First-principles data

[PBEsol] K2TlVSe4 (001) (I-42m, No. 121), slab thickness = 11.4 Å: CBM depth below vacuum = 4.41 eV
[rVV10] ZrNiBi (Cmcm, No. 63), ultrathin sheet, 2-layer-thick film: average DOS within approximately ±0.2 eV of the Fermi level = 0.653 states/eV per atom